First-principles data

PtNi<sub>4</sub>Al<sub>5</sub> intermetallic (space group #123), (110) surface plane, 4.1 Å slab; GGA-PBEsol; near-Fermi-level density of states (DOS, window half-width ≈ 0.2 eV) 0.723 states/eV per atom
TiN (titanium nitride); PW91; near-Fermi-level density of states (DOS, window half-width ≈ 0.2 eV) 0.410 states/eV per atom; mean Fermi velocity ⟨v<sub>F</sub>⟩ 7.208 10⁵ m/s
GaAl<sub>2</sub> intermetallic (space group #71), (001) surface plane, 8.7 Å slab; GGA-PBE; near-Fermi-level density of states (DOS, window half-width ≈ 0.2 eV) 0.456 states/eV per atom
LuNi<sub>2</sub>B<sub>2</sub>C (space group #139), (100) surface plane, 3.5 Å slab; GGA-PBE; near-Fermi-level density of states (DOS, window half-width ≈ 0.2 eV) 0.536 states/eV per atom
Pd2Ni5 (space group C2/m); DFT-LDA; near-Fermi-level density of states (DOS, window half-width ≈ 0.2 eV) 1.687 states/eV per atom; electron spin polarization in an energy window around E<sub>F</sub> -79.61 %; maximum site-projected spin moment 0.704 μ_B
Ti<sub>2</sub>CoCu intermetallic (space group #11); DFT-LDA; near-Fermi-level density of states (DOS, window half-width ≈ 0.2 eV) 1.008 states/eV per atom; G<sub>H</sub> 56.08 GPa; VRH-averaged elastic modulus E 149.8 GPa
ordered CuSe<sub>0.5</sub>Te<sub>0.5</sub> (space group #25); revPBE+D3(BJ); near-Fermi-level density of states (DOS, window half-width ≈ 0.2 eV) 0.444 states/eV per atom; mean Fermi velocity ⟨v<sub>F</sub>⟩ 5.255 10⁵ m/s
TiNiS2 (space group Imm2), (010) surface, 11.2 Å film; DFT-LDA; near-Fermi-level density of states (DOS, window half-width ≈ 0.2 eV) 0.560 states/eV per atom
YRuBi intermetallic (space group #216), (110) surface plane, 11.8 Å slab; GGA-PBE; near-Fermi-level density of states (DOS, window half-width ≈ 0.2 eV) 1.209 states/eV per atom
CoCu<sub>2</sub> intermetallic, slab model of the (0001) surface, ≈13-Å-thick layer, film plane {111} in the underlying cubic frame, outermost Cu exchanged for Mg; GGA-PBE; near-Fermi-level density of states (DOS, window half-width ≈ 0.2 eV) 0.713 states/eV per atom; electron spin polarization in an energy window around E<sub>F</sub> -44.58 %; maximum site-projected spin moment 1.634 μ_B
HfZr (space group P-6m2), (11-20) surface, 9.5 Å film; MS2 (remark: doubtful); near-Fermi-level density of states (DOS, window half-width ≈ 0.2 eV) 0.760 states/eV per atom
NiZnSn<sub>8</sub> intermetallic (space group #21), (100) surface plane, 9.7 Å slab; GGA-PBE; near-Fermi-level density of states (DOS, window half-width ≈ 0.2 eV) 0.491 states/eV per atom
GaHg intermetallic (space group #198); DFT-LDA; near-Fermi-level density of states (DOS, window half-width ≈ 0.2 eV) 0.450 states/eV per atom
HfSTe (space group #156), two-dimensional structure, 3-layer-thick film; DFT-LDA; near-Fermi-level density of states (DOS, window half-width ≈ 0.2 eV) 0.239 states/eV per atom
L12 Fe<sub>3</sub>Pd (space group #221), (111) surface plane, 4.2 Å slab; r2SCAN+rVV10; near-Fermi-level density of states (DOS, window half-width ≈ 0.2 eV) 1.074 states/eV per atom; electron spin polarization in an energy window around E<sub>F</sub> -67.71 %; maximum site-projected spin moment 3.025 μ_B
Ba2CuO3 (space group Immm), (100) surface, 7.6 Å film; GGA-PBEsol; near-Fermi-level density of states (DOS, window half-width ≈ 0.2 eV) 0.220 states/eV per atom
AuCuSn2 (space group P312), (11-20) surface, 11.0 Å film; r2SCAN+D3(BJ)-ATM+SOC; near-Fermi-level density of states (DOS, window half-width ≈ 0.2 eV) 0.397 states/eV per atom
SrIn2, (10-10) film, about 9 Å thick; GGA-PBEsol (remark: doubtful); near-Fermi-level density of states (DOS, window half-width ≈ 0.2 eV) 0.851 states/eV per atom
VS<sub>2</sub> (vanadium sulfide) (space group #164); r²SCAN; near-Fermi-level density of states (DOS, window half-width ≈ 0.2 eV) 0.674 states/eV per atom; mean Fermi velocity ⟨v<sub>F</sub>⟩ 3.428 10⁵ m/s
Ni, (001) surface plane, 8.7 Å slab; GGA-PBEsol; near-Fermi-level density of states (DOS, window half-width ≈ 0.2 eV) 1.674 states/eV per atom; electron spin polarization in an energy window around E<sub>F</sub> -80.87 %; maximum site-projected spin moment 0.788 μ_B
VSnS4 (space group P2/m), sheet, 1 layer; PBE+D3(BJ); near-Fermi-level density of states (DOS, window half-width ≈ 0.2 eV) 0.444 states/eV per atom; electron spin polarization in an energy window around E<sub>F</sub> 70.68 %; maximum site-projected spin moment 0.823 μ_B
PbGeCSi (space group P3m1), (11-20) surface, 5.7 Å film; optB88-vdW; near-Fermi-level density of states (DOS, window half-width ≈ 0.2 eV) 0.399 states/eV per atom
Sc<sub>2</sub>Al intermetallic (space group #194), (10-10) surface plane, 4.2 Å slab; DFT-LDA; near-Fermi-level density of states (DOS, window half-width ≈ 0.2 eV) 1.507 states/eV per atom
V2N (space group I41/amd); GGA-PBEsol; near-Fermi-level density of states (DOS, window half-width ≈ 0.2 eV) 0.882 states/eV per atom